At the PBE0-D3(BJ)//ωB97X-D3(BJ) level, the gas-phase dissociative ionization e⁻ + ZrCl2(NEt2) → ZrCl(NEt2) + Cl⁺ + 2 e⁻ (remark: not checked against measurements; a ground state's spin is unsure) shows a reaction threshold energy from thermochemistry at 0 K of 18.32 eV.
At the PBE0-D3(BJ)//ωB97X-D3(BJ) level, the gas-phase dissociative ionization e⁻ + Ru(dmbd) → Ru + dmbd⁺ + 2 e⁻ (dmbd: 2,3-dimethylbutadiene) (remark: not checked against measurements; an atom's spin-orbit lowering may be too small) shows a reaction threshold energy from thermochemistry at 0 K of 10.60 eV.
At the B2GP-PLYP-D3(BJ)//ωB97X-D3(BJ) level, the gas-phase dissociative electron attachment e⁻ + GeCl2(NEt2) → GeCl2⁻ + NEt2 (remark: not checked against measurements) shows a reaction threshold energy from thermochemistry at 0 K of -0.11 eV.
At the ωB97M-V//ωB97X-D3(BJ) level, the gas-phase dissociative ionization e⁻ + MoCl(CO) → MoCl + CO⁺ + 2 e⁻ (remark: not checked against measurements) shows a reaction threshold energy from thermochemistry at 0 K of 15.55 eV.